DFT results

1. NiSi2 (space group Fm-3m), fluorite-type structure, in tension along [100], other stresses relaxed: PBEsol (remark: the same calculation in r2SCAN missed its lab check; in r2SCAN an instability sets in before the peak) ideal tensile strength σ_ideal at the first Cauchy stress maximum 32.3 GPa
2. perfect crystal of fcc Cu, pulled normal to (114) at 0 K with the lateral lattice held and no shear, in its smallest cell, which allows no slip: PBEsol (remark: not checked against measurements) ideal strength in tension, taken as the highest normal stress 24.9 GPa
3. Mo5Si3 (space group I4/mcm), W5Si3-type structure, in tension along [100], other stresses relaxed: RPBE (remark: the same calculation in r2SCAN missed its lab check) ideal tensile strength σ_ideal at the first Cauchy stress maximum 22.7 GPa
4. HfC (space group Fm-3m), in tension along [111], other stresses relaxed: PBEsol (remark: the same calculation in r2SCAN missed its lab check; in r2SCAN an instability sets in before the peak) ideal tensile strength σ_ideal at the first Cauchy stress maximum 84.1 GPa
5. HfN (space group Fm-3m), in tension along [110], other stresses relaxed: r2SCAN (remark: this method missed its lab check; in r2SCAN an instability sets in before the peak) ideal tensile strength σ_ideal at the first Cauchy stress maximum 47.9 GPa, theoretical strength as a fraction of the modulus of elasticity E 0.123